Computed values

- R-3m PtTe(0001) on P63/mmc BN(0001): r2SCAN+rVV10 with HSE06 band edges (remark: this method failed a lab check: a barrier's change between two metals on one substrate) electron barrier 3.32 eV, hole barrier 2.20 eV